DFT results

r²SCAN+rVV10 gives CdCs3Ge2Br9 in P-3m1, No. 164 an avg. Bader charge (Cs) of 0.87 e, an avg. Bader charge (Cd) of 1.07 e, an avg. Bader charge (Ge) of 1.02 e and an avg. Bader charge (Br) of -0.63 e.
r²SCAN gives Na2BaNb2O7 in Imm2 an avg. Bader charge (Na) of 0.87 e, an avg. Bader charge (Ba) of 1.59 e, an avg. Bader charge (Nb) of 2.82 e and an avg. Bader charge (O) of -1.28 e.